Q: What does HSE03 give for TaNbSe [I4mm] (remark: doubtful: it includes the strain energy of another functional's geometry)?
A: The energy relative to the P4mm order with 54% unlike pairs is -13.93 meV/atom.